Calculated properties

With r2SCAN+rVV10, we obtain for Ti_3 cluster on 1L-MoSe2 (minimum-energy surface-parallel geometry) a min. d(Ti–Ti), intracluster of 2.65 angstrom, a minimum distance to surface Se atoms of 2.38 angstrom, a sum of the Bader charges of the cluster atoms of 2.47 e, a sum of the Hirshfeld spin moments of the cluster atoms of 0.0 μ_B and an adhesion energy relative to the free cluster frozen in its supported geometry (positive = bound) of 5.62 eV.
With r2SCAN+rVV10, we obtain for a 6-atom Ti cluster on α-cristobalite SiO2(101) with 2.4 OSiMe3 and 2.4 OH per nm² (lowest flat-lying form) (remark: may include a change of the surface itself; an atom lies within the surface; the program warned about an electronic state; the flat form may be barely stable, or a saddle; the flat form isn't level) a min. d(Ti–Ti), intracluster of 2.23 angstrom, a minimum distance to surface H atoms of 2.03 angstrom, a sum of the Bader charges of the cluster atoms of 3.36 e, a sum of the Hirshfeld spin moments of the cluster atoms of 1.9 μ_B and an adhesion energy relative to the free cluster frozen in its supported geometry (positive = bound) of 4.45 eV.
Calculations on 2-atom Ti cluster on the clean buckled-dimer Ge(100)-p(2×2) surface (lowest-energy configuration found, surface reaction allowed) with r2SCAN+rVV10 (remark: it reacts with the surface, and a lower structure may well be missing) yield a min. d(Ti–Ti), intracluster of 3.42 angstrom, a minimum distance to surface Ge atoms of 2.54 angstrom, a sum of the Bader charges of the cluster atoms of 2.58 e, a sum of the Hirshfeld spin moments of the cluster atoms of 0.0 μ_B and an adhesion energy relative to the free cluster frozen in its supported geometry (positive = bound) of 8.95 eV.